crystal; space group; system; method; cell volume per atom [A^3/atom]
orthorhombic Rb4AuI2Cl; No. 74; -; PET-OMat-S (machine-learned potential); 47.0
tetragonal Y2Pt2In; No. 127; -; optB88-vdW; 22.2
cubic MgVRh2; No. 225; -; BLYP; 15.0
cubic W3Sn; No. 223; -; DFT (r2SCAN); 16.7
Hf2Zr2CN3; P3m1; +3% biaxial strain in the (0001) plane; MACE-MPA-0 (machine-learned potential); 12.8
cubic manganese aluminum; No. 221; -; DFT (r2SCAN); 13.8
monoclinic Ti3Al7; No. 12; -2.4% biaxial strain in the (001) plane; PET-OMAD-S (machine-learned potential); 15.0
Bi2Sb2Se3Te3; Pm; -; SG4; 28.4